When an O atom (bonded to 1 In and 2 Ga; 1.62 Å from the defect) at an O vacancy holding two H (charge +2; as one H on metal and a hydroxyl; the missing O was bonded to 3 Ga; nearest metals Ga at 1.8 Å, Ga at 2.1 Å, Ga at 2.1 Å, Ga at 3.1 Å and Ga at 3.6 Å) in amorphous In-Ga oxide (In:Ga = 1:5) is calculated with r²SCAN (remark: such values missed their lab check; a learned potential made the glass), the nuclear quadrupole coupling constant C_Q of ¹⁷O is 4.00 MHz and the electric field gradient asymmetry parameter is 0.30.
We ran LAK on r²SCAN geometries on an O atom (bonded to 2 In and 2 Zn; 2.80 Å from the defect) at an O vacancy (charge 0; the missing O was bonded to 2 In, 1 Ga and 1 Zn; nearest metals In at 2.3 Å, In at 2.4 Å, Zn at 2.5 Å, Ga at 3.0 Å and Zn at 3.2 Å) in amorphous phase of In-Ga-Zn-O with 2:1:3 cation stoichiometry (remark: such values missed their lab check; a learned potential made the glass) and found that its nuclear quadrupole coupling constant C_Q of ¹⁷O is 2.47 MHz.
We ran r²SCAN on an O atom (bonded to 3 Zn; to 4 Zn without the defect; 3.50 Å from the defect) at an O vacancy (charge +2; the missing O was bonded to 1 Ga and 3 Zn; nearest metals Zn at 2.0 Å, Zn at 2.4 Å, Zn at 2.6 Å, Ga at 2.6 Å and Zn at 3.0 Å) in amorphous Ga-Zn oxide (Ga:Zn = 1:5) (remark: such values missed their lab check; a learned potential made the glass) and found that its nuclear quadrupole coupling constant C_Q of ¹⁷O is 4.79 MHz and its electric field gradient asymmetry parameter is 0.32.
We ran LAK on r²SCAN geometries on an O atom (bonded to 3 Ga; 2.66 Å from the defect) at an O vacancy holding two H (charge +2; as one H on metal and a hydroxyl; the missing O was bonded to 2 Ga and 1 Zn; nearest metals Ga at 1.8 Å, Ga at 2.1 Å, Zn at 2.5 Å, Ga at 2.9 Å and Ga at 3.1 Å) in a-GaZnO (Ga:Zn = 5:1) (remark: such values missed their lab check; a learned potential made the glass) and found that its nuclear quadrupole coupling constant C_Q of ¹⁷O is 4.97 MHz.
We ran LAK on r²SCAN geometries on an O atom (neighbours Ga at 1.81 Å (which has 4 O), Ga at 1.85 Å (4 O), In at 2.15 Å (6 O); 3.62 Å from the defect) at an O vacancy with one H 2.7 Å away (charge -1; as H on metal; the missing O was bonded to 1 In and 2 Ga; the metals nearest to the vacant site are Ga at 0.8 Å, In at 2.3 Å, Ga at 2.8 Å, Ga at 3.2 Å and Ga at 3.5 Å) in a-InGaO (In:Ga = 1:2) (remark: such values missed their lab check; a learned potential made the glass; metals trap two of the electrons, and in HSE06 such forms are almost never as stable as charge +1) and found that its nuclear quadrupole coupling constant C_Q of ¹⁷O is 4.79 MHz and its electric field gradient asymmetry parameter is 0.09.
We ran HSE06 on r²SCAN geometries on an O atom (bonded to 1 In and 3 Zn; 3.32 Å from the defect) at an O vacancy holding two H (charge 0; as two H on metals; the missing O was bonded to 2 In and 2 Zn; nearest metals Zn at 2.1 Å, Zn at 2.1 Å, In at 2.2 Å, In at 2.8 Å and Zn at 3.2 Å) in amorphous In-Zn oxide (In:Zn = 1:5) (remark: such values missed their lab check; a learned potential made the glass) and found that its nuclear quadrupole coupling constant C_Q of ¹⁷O is 1.46 MHz.
When an O atom (bonded to 1 In, 1 Ga and 1 Zn; 2.79 Å from the defect) at an O vacancy (charge +2; the missing O was bonded to 2 In and 1 Ga; nearest metals Ga at 2.0 Å, In at 2.4 Å, In at 2.4 Å, Zn at 3.1 Å and Ga at 3.3 Å) in amorphous In-Ga-Zn oxide (In:Ga:Zn = 2:1:2) is calculated with HSE06 on r²SCAN geometries (remark: such values missed their lab check; a learned potential made the glass), the nuclear quadrupole coupling constant C_Q of ¹⁷O is 5.76 MHz.
When an O atom (bonded to 4 Zn; 3.73 Å from the defect) at an O vacancy holding two H (charge +2; as one H on metal and a hydroxyl; the missing O was bonded to 1 Ga and 2 Zn; nearest metals Ga at 1.7 Å, Zn at 2.1 Å, Zn at 2.1 Å, Zn at 2.9 Å and Zn at 3.8 Å) in a-GaZnO (Ga:Zn = 1:1) is calculated with r²SCAN (remark: such values missed their lab check; a learned potential made the glass), the nuclear quadrupole coupling constant C_Q of ¹⁷O is 1.77 MHz and the electric field gradient asymmetry parameter is 0.64.
When an O atom (bonded to 2 In and 2 Zn; 2.84 Å from the defect) at interstitial H (charge +1; as a hydroxyl; nearest metals Zn at 2.4 Å, In at 2.5 Å, In at 2.6 Å, In at 2.7 Å and Zn at 2.8 Å) in amorphous In-Zn oxide (In:Zn = 2:1) is calculated with r²SCAN (remark: such values missed their lab check; a learned potential made the glass), the nuclear quadrupole coupling constant C_Q of ¹⁷O is -1.56 MHz and the electric field gradient asymmetry parameter is 0.62.
We ran HSE06 on r²SCAN geometries on an O atom (bonded to 2 In and 1 Ga; 2.67 Å from the defect) at interstitial H (charge -1; as H on metal; nearest metals In at 1.8 Å, In at 2.2 Å, In at 2.5 Å, Ga at 3.0 Å and Ga at 3.2 Å) in a-InGaO (In:Ga = 1:1) (remark: such values missed their lab check; a learned potential made the glass; usually not the lowest form at this charge) and found that its nuclear quadrupole coupling constant C_Q of ¹⁷O is 5.07 MHz.
When an O atom (bonded to 3 Ga at 1.87 to 2.02 Å) in Ga2O3 in the amorphous state (pristine structure from quench run 5) is calculated with LAK on r²SCAN geometries (remark: such values missed their lab check; a learned potential made the glass; the sign means little, as η is near 1), the nuclear quadrupole coupling constant C_Q of ¹⁷O is -2.90 MHz.
We ran LAK on r²SCAN geometries on an O atom (bonded to 3 Ga at 1.85 to 1.93 Å) in amorphous phase of In-Ga-Zn-O with 1:3:6 cation stoichiometry (pristine structure from quench run 7) (remark: such values missed their lab check; a learned potential made the glass) and found that its nuclear quadrupole coupling constant C_Q of ¹⁷O is 5.12 MHz.
We ran LAK on r²SCAN geometries on an O atom (bonded to 2 Ga and 1 Zn; 2.31 Å from the defect) at interstitial H (charge +1; as a hydroxyl; nearest metals Ga at 2.3 Å, Zn at 2.6 Å, Zn at 2.6 Å, Ga at 3.1 Å and Zn at 3.1 Å) in a-GaZnO (Ga:Zn = 2:1) (remark: such values missed their lab check; a learned potential made the glass) and found that its nuclear quadrupole coupling constant C_Q of ¹⁷O is 3.92 MHz.
When an O atom (bonded to 2 In, 1 Ga and 1 Zn; 3.44 Å from the defect) at interstitial H (charge -1; as H on metal; nearest metals In at 1.8 Å, Ga at 1.9 Å, Ga at 2.3 Å, In at 2.6 Å and Ga at 3.7 Å) in amorphous phase of In-Ga-Zn-O with 3:2:1 cation stoichiometry is calculated with r²SCAN (remark: such values missed their lab check; a learned potential made the glass; usually not the lowest form at this charge; includes a lasting rearrangement of the glass; the sign means little, as η is near 1), the nuclear quadrupole coupling constant C_Q of ¹⁷O is 3.34 MHz and the electric field gradient asymmetry parameter is 0.99.
We ran LAK on r²SCAN geometries on an O atom (bonded to 1 In and 2 Ga; 3.71 Å from the defect) at an O vacancy holding two H (charge 0; as two H on metals; the missing O was bonded to 2 In, 1 Ga and 1 Zn; nearest metals In at 2.0 Å, Ga at 2.3 Å, Zn at 2.6 Å, In at 2.6 Å and Zn at 3.5 Å) in low-density amorphous structure of InGaZnO4 at 4.75 grams per cubic centimetre (remark: such values missed their lab check; a learned potential made the glass; includes a lasting rearrangement of the glass) and found that its nuclear quadrupole coupling constant C_Q of ¹⁷O is 4.57 MHz.
We ran LAK on r²SCAN geometries on an O atom (bonded to 3 In and 1 Ga at 1.82 to 2.40 Å) in a-InGaO (In:Ga = 2:1) (pristine structure from quench run 3) (remark: such values missed their lab check; a learned potential made the glass) and found that its nuclear quadrupole coupling constant C_Q of ¹⁷O is -1.41 MHz.